Calculated properties

When Y4NbN5 (I4) is calculated with DFT (r2SCAN), the plasma frequency ωp is 4.24 eV, the √⟨v_F²⟩ is 5.90 ×10⁵ m/s, the ρλ is 16.5 ×10⁻¹⁶ Ω m², the lowest free-carrier plasma energy is 3.95 eV, the highest plasma frequency ωp in any direction is 4.76 eV and the ρ × λ (best axis) is 13.7 ×10⁻¹⁶ Ω m².
We ran hybrid DFT (HSE06) on Ga4SrTe7 (Pmn21, No. 31) and found that its calculated minimum vertical gap between the valence and conduction bands is 1.87 eV, its calculated Eg (with SOC) is 1.64 eV and its calculated minimum direct band gap with spin-orbit coupling is 1.65 eV.
When SnLa2As (Cmcm, No. 63) is calculated with r²SCAN+rVV10, the elastic tensor component C44 is 22.9 GPa, the elastic tensor component C55 is 67.5 GPa and the elastic tensor component C66 is 29.3 GPa.
We ran r²SCAN+rVV10 on YbK2I4 (I4/mmm, No. 139) and found that its density of states effective mass for electrons is 1.2 m0, its conduction-band effective DOS at 300 K is 3.4e+19 cm⁻³, its spacing of the two lowest CBs is 0.02 eV, its hole DOS mass mdh is 34 m0, its valence band effective density of states Nv at 300 K is 4.9e+21 cm⁻³ and its energy separation ΔE to the next valence band is 0.00 eV.
We ran DFT (r2SCAN) on PtRhRuNb (Pmmm, No. 47) and found that its dNN(Nb–Ru) is 2.72 Å and its dNN(Rh–Pt) is 2.72 Å.
When NpKRb2F6 (P21/c, No. 14) is calculated with DFT (r2SCAN), the size of the spin moment per neptunium atom with spin-orbit interaction included is 3.30 μB and the net spin magnetisation including spin-orbit coupling is 3.88 μB per formula unit.
We ran DFT (r2SCAN) on MnSc3C3 (Cmcm, No. 63) and found that its average Sc Bader charge is 1.69 e, its average Mn Bader charge is 0.41 e and its average C Bader charge is -1.82 e.
When Rb2USe2S2 (Immm) is calculated with r²SCAN+rVV10 shifted to the HSE06 gap, the long-wavelength index of refraction is 2.51, the high-frequency dielectric constant is 6.32, the refractive index at 589 nm is 2.80, the birefringence Δn at long wavelengths is 0.402, the optical birefringence at 589 nm is 0.539 and the lowest photon energy with direct absorption coefficient α_dir ≥ 1 μm⁻¹ is 1.43 eV.
We ran DFT (r2SCAN) on Zn4Sr2Ge3Si (P-4m2, No. 115) and found that its CIELAB lightness is 75, its redness (a*) is -1, its CIELAB b* is -7 and its CIELAB chroma C* is 8.
When GaPtCr (Cm, No. 8) is calculated with DFT (r2SCAN), the elastic tensor component C44 is 95.1 GPa, the elastic tensor component C55 is 55.4 GPa, the elastic tensor component C66 is 83.6 GPa, the elastic tensor component C15 is -2.5 GPa, the elastic tensor component C25 is -8.4 GPa and the elastic tensor component C35 is -11.4 GPa.
When InNa3K2Cl6 (C2/m, No. 12) is calculated with r²SCAN+rVV10, the calculated E_gap is 3.21 eV.
When PdMgCe (P-62m, No. 189) is calculated with DFT (r2SCAN), the average Ce Bader charge is 1.25 e, the average Mg Bader charge is 1.25 e and the average Pd Bader charge is -2.50 e.
When γ′-Co3W is calculated with DFT (r2SCAN), the elastic tensor component C11 is 436 GPa, the elastic tensor component C12 is 223 GPa and the elastic tensor component C44 is 211 GPa.
We ran r²SCAN+rVV10 on Tl2TeO2F4 (C2/m, No. 12) and found that its average Tl Bader charge is 0.88 e, its average Te Bader charge is 3.52 e, its average O Bader charge is -1.15 e and its average F Bader charge is -0.74 e.
We ran DFT (r2SCAN) on Mn3Zr2Si4 (P21/c, No. 14) and found that its elastic tensor component C11 is 190 GPa, its elastic tensor component C12 is 88.3 GPa, its elastic tensor component C13 is 57.4 GPa, its elastic tensor component C22 is 185 GPa, its elastic tensor component C23 is 68.9 GPa and its elastic tensor component C33 is 277 GPa.
We ran DFT (r2SCAN) on the 121Sb Mössbauer spectrum of Sc4C2SbSe (P-6m2) and found that its Sb isomer shift δ (vs. InSb) is -0.58 mm/s, its nuclear quadrupole coupling constant of antimony is 15.19 mm/s, its principal component of the electric field gradient at the antimony site is -34.6 ×10²¹ V/m² and its asymmetry parameter η of the Sb EFG tensor is 0.00.
We ran DFT (r2SCAN) on Ca6N3IBr2 (P-3m1, No. 164) and found that its ratio of bulk to shear moduli (K/G) is 1.51, its longitudinal sound velocity is 5.46 km/s, its speed of sound (transverse waves) is 3.24 km/s, its mean acoustic wave velocity is 3.58 km/s, its ΘD is 386 K and its minimum phonon thermal conductivity is 0.87 W m-1 K-1.
We ran r²SCAN+rVV10 on RbGeI3 (Pna21, No. 33) and found that its Ge quadrupolar coupling constant CQ (absolute value) is 10.1 MHz and its highest nuclear quadrupole resonance frequency of germanium is 1.61 MHz.
When LaCo2Si4 (Pnma) is calculated with DFT (r2SCAN), the principal component of the electric field gradient at the lanthanum site is 5.30 ×10²¹ V/m², the asymmetry parameter η of the La EFG tensor is 0.15, the La quadrupolar coupling constant CQ (absolute value) is 26.4 MHz and the highest nuclear quadrupole resonance frequency of lanthanum is 5.64 MHz.
When C19H17BrO2 (P21, No. 4) is calculated with r²SCAN+rVV10 shifted to the HSE06 gap, the refractive index for 589 nm light polarised at an angle of 13° to the a-axis is 1.79, the refractive index at 589 nm at 19° to the c axis is 1.86 and the b-axis refractive index at 589 nm is 1.89.
We ran DFT (r2SCAN) on Ir8Ti (I4/mmm, No. 139) and found that its enthalpy of formation is -0.29 eV atom⁻¹.
When 6H-perovskite Os2ZnBa3O9 is calculated with DFT (r2SCAN), the density of states effective mass for electrons is 9.8 m0, the conduction-band effective DOS at 300 K is 7.7e+20 cm⁻³, the energy separation to the next conduction band of the same spin is 0.00 eV, the effective mass of holes is 5.5 m0, the hole DOS mass mdh is 8.3 m0 and the valence band effective density of states Nv at 300 K is 6e+20 cm⁻³.
When W2V11 (R-3m, No. 166) is calculated with DFT (r2SCAN), the μ0M is 0.023 T and the electron spin polarisation at εF is 0.0 %.
We ran r²SCAN+rVV10 on C8H14K2O12 (P21/c, No. 14) and found that its dNN(H–O) is 0.97 Å, its dNN(H–C) is 1.09 Å, its dNN(C–O) is 1.23 Å and its dNN(K–O) is 2.70 Å.
We ran DFT (r2SCAN) on Gd2Te4SO14 (P-1, No. 2) and found that its energy above the ground-state hull is 0.0 meV/atom, its cohesion energy is 4.74 eV atom⁻¹, its calculated density is 5.79 g/cm³ and its formation energy with SOC is -1.882 eV atom⁻¹.
When RbYbZrF7 (Cmcm) is calculated with DFT (r2SCAN), the n(Zr 4d) per atom summed over filled states is 1.5, the normalized first moment of the occupied Zr 4d projected density of states about the VBM is -9.40 eV, the n(F 2p) per atom summed over filled states is 5.6 and the normalized first moment of the occupied F 2p projected density of states about the VBM is -8.43 eV.
When SnPtO4 (P2/m, No. 10) is calculated with DFT (r2SCAN), the elastic tensor component C44 is 104 GPa, the elastic tensor component C55 is 213 GPa, the elastic tensor component C66 is 94.9 GPa, the elastic tensor component C15 is 33.0 GPa, the elastic tensor component C25 is -4.0 GPa and the elastic tensor component C35 is 30.9 GPa.
When AgPt3Ni2 (P4/mmm, No. 123) is calculated with DFT (r2SCAN), the unscreened Drude plasma energy is 6.24 eV, the smallest principal Drude plasma energy ħω_p is 5.02 eV, the plasmonic FOM (−Re ε/Im ε) at 633 nm is 0.60, the solar absorptance of an opaque sample is 28 %, the visible light transmittance of a 10 nm film is 20 % and the width of the hyperbolic region is 0.00 eV.
When HgTl4Cl6 (P4/mnc, No. 128) is calculated with r²SCAN+rVV10, the energy above the ground-state hull is 0.0 meV/atom, the cohesion energy is 2.77 eV atom⁻¹, the calculated density is 6.69 g/cm³ and the formation energy with SOC is -1.064 eV atom⁻¹.
We ran DFT (r2SCAN) on AgGeO5As (C2/c, No. 15) and found that its elastic tensor component C46 is 10.0 GPa.
When Al6Zn2Sr (P4/mmm, No. 123) is calculated with DFT (r2SCAN), the n(Zn 3d) per atom summed over filled states is 9.9, the centre of gravity of the occupied Zn 3d states with respect to the Fermi energy is -7.72 eV, the n(Al 3p) per atom summed over filled states is 2.3 and the centre of gravity of the occupied Al 3p states with respect to the Fermi energy is -3.89 eV.
When Sn2Ni (Cmce, No. 64) is calculated with DFT (r2SCAN), the interband imaginary permittivity ε″ at 0.5 eV is 62, the interband imaginary permittivity ε″ at 0.75 eV is 38, the interband imaginary permittivity ε″ at 1 eV is 35, the interband imaginary permittivity ε″ at 1.25 eV is 27, the interband imaginary permittivity ε″ at 1.5 eV is 27 and the interband imaginary permittivity ε″ at 2 eV is 34.